Calculated properties

According to r²SCAN+rVV10, tricarbonyl(2,3-dimethylbutadiene)ruthenium adsorbed on Ru(0001), with a full layer of H in fcc hollows (coverage 0.99 per nm², intact) has a smallest interatomic distance between non-bonded adsorbate H and surface Ru atoms of 3.08 angstrom.
At the RPBE on r²SCAN geometries level, Co(i) migration in Ti2CN (I41/amd, no. 141) (chemically ordered alloy) (remark: not checked against measurements) shows an energy barrier for migration parallel to [100] of 0.79 eV, a barrier to long-range 3D migration of 1.15 eV and a highest saddle-point energy along the Co diffusion path relative to bulk Co of 6.01 eV.